DFT results

Formula	Space group	Case	Functional	Remark	Result
TiMoN(110) surface	I41md	7.4 Å slab	WC	-	density of states within about 0.2 eV of the Fermi level 0.855 states/eV per atom
Au4AgSn	-	film, in (010) orientation,, ca. 13 Å thick, in the ordered crystal's own setting	DFT (PBEsol)	doubtful	density of states within about 0.2 eV of the Fermi level 0.246 states/eV per atom
Rh2Ni3	-	(0001) film, about 10 Å thick ({111} on the underlying cubic axes), with Pt for the outermost Ni	HSE06 hybrid DFT	-	density of states within about 0.2 eV of the Fermi level 0.556 states/eV per atom
Ba3Pd7In2(100) surface	C2/m	4.7 Å slab	r2SCAN+SOC	-	density of states within about 0.2 eV of the Fermi level 0.441 states/eV per atom
MnRh5In4	P4/mmm	-	DFT (PBEsol)	-	density of states within about 0.2 eV of the Fermi level 0.431 states/eV per atom; spin polarisation near the Fermi level 15.34 %; largest spin moment on one atom 3.768 μB
SrZnSn2(010) surface	P21/m	11.3 Å slab	DFT (PBEsol)	-	density of states within about 0.2 eV of the Fermi level 0.418 states/eV per atom
CaP3	-	(110) film, about 11 Å thick, with As for the outermost P	HSE06 hybrid DFT	-	density of states within about 0.2 eV of the Fermi level 0.334 states/eV per atom
ZrIrPtZn(100) surface	I-4m2	10.2 Å slab	DFT (PBEsol)	-	density of states within about 0.2 eV of the Fermi level 0.600 states/eV per atom
BaCu2Sb2(100) surface	P4/nmm	9.3 Å slab	r2SCAN meta-GGA	-	density of states within about 0.2 eV of the Fermi level 0.423 states/eV per atom
Ag6InAl	R-3	(11-20) surface, 3.8 Å film	HSEsol	-	density of states within about 0.2 eV of the Fermi level 0.381 states/eV per atom
Y2ScAu(010) surface	Imm2	5.1 Å slab	DFT (PBEsol)	-	density of states within about 0.2 eV of the Fermi level 1.984 states/eV per atom
Ta2RuSi2	C2/m	-	r2SCAN-L	-	density of states within about 0.2 eV of the Fermi level 0.425 states/eV per atom
Pt3Ni5	P4/mmm	-	DFT (PBEsol)	-	density of states within about 0.2 eV of the Fermi level 1.558 states/eV per atom; spin polarisation near the Fermi level -60.39 %; shear modulus (Hill average) 103.7 GPa; Young's modulus (Hill average) 272.6 GPa; elastic constant C11 405.2 GPa; elastic constant C12 158.3 GPa
Hf4NbC5(100) surface	I4/m	3.6 Å slab	r2SCAN+SOC	-	density of states within about 0.2 eV of the Fermi level 0.489 states/eV per atom
Fe2Co3	-	film, in (0001) orientation,, approx. thickness: 10 Å, orientation: {111} (parent cubic basis), substitution: Ru for outermost Fe	PBEsol+SOC	-	density of states within about 0.2 eV of the Fermi level 1.389 states/eV per atom; largest spin moment on one atom 1.508 μB; largest orbital moment on one atom, in size 0.072 μB
Pt3Ni	-	(100) film, about 8 Å thick	WC	-	density of states within about 0.2 eV of the Fermi level 1.680 states/eV per atom; spin polarisation near the Fermi level -21.57 %; largest spin moment on one atom 0.718 μB